Simulation summary

formula  system  method  remark  migration barrier in the easiest direction minus the bulk's [eV]  migration barrier in the easiest direction minus the bulk's, plus the segregation energy [eV]
diffusion of the Si self-interstitial along the coincidence interface of Si-terminated NiSi2(111) with Ti-terminated TiN(111)  matched at 7:12 surface cells, rotated by 10.9°, TiN strained by -2.8% and -2.8%  DFT-PBEsol  the same calculation in r2SCAN missed its lab check; an idealized interface; a path might leave an antisite behind; the defect's lowest form includes an antisite, and might come apart  0.76  -2.30